Calculated properties

Calculations on Sr3NiAs2O9 in P-3m1 with r2SCAN-L yield a magnetic moment of 0.13 μB per atom.